zinc-blende SiGe (F-43m), Sn on Ge's site next to interstitial H, an ordered alloy, charge 0, spin 1/2, about C3v symmetry, nucleus: H with 1 Si at 1.56 Å, part of the defect, 4.41 Å from the atom with the most spin by DFT-HSE06 (remark: this charge is never the stable one; sensitive to the k-mesh; rough, as it's sensitive to the k-mesh) => isotropic ¹H HFCC a_iso 127 MHz, T(¹H) (A∥ = A_iso + 2T) 0.10 MHz
theta-Al2O3 (C2/m), N on O's site next to interstitial H, charge +1, spin 1/2, on the O site with 3 Al at a mean 1.79 Å, about C1 symmetry, nucleus: H with 1 O at 1.07 Å, part of the defect, 3.15 Å from the atom with the most spin by PBEsol on HSE06 geometries (remark: this charge is never the stable one) => isotropic ¹H HFCC a_iso 0.07 MHz, T(¹H) (A∥ = A_iso + 2T) 2.03 MHz, atomic spin population (Voronoi partitioning) 0.000 electrons
zinc-blende GaAs (F-43m), Mg on Ga's site next to interstitial H, charge -1, spin 1/2, about Cs symmetry, nucleus: H with 1 As at 1.71 Å and 1 Mg at 2.08 Å, part of the defect and with the most spin by PBEsol on HSE06 geometries (remark: this charge is never the stable one; not fully relaxed) => isotropic ¹H HFCC a_iso 285 MHz, T(¹H) (A∥ = A_iso + 2T) -0.32 MHz, atomic spin population (Voronoi partitioning) 0.173 electrons
hafnium oxide (HfO2) (No. 29), Hf-site Ti complexed with a H interstitial defect, charge -2, spin 1/2, about C1 symmetry, nucleus: H with 3 Hf at 1.95 to 2.54 Å and 2 O at 2.12 to 2.14 Å, part of the defect, 2.62 Å from the atom with the most spin by PBEsol on HSE06 geometries (remark: the electron may be partly the host's own) => isotropic ¹H HFCC a_iso -2.24 MHz, T(¹H) (A∥ = A_iso + 2T) 4.79 MHz, atomic spin population (Voronoi partitioning) 0.011 electrons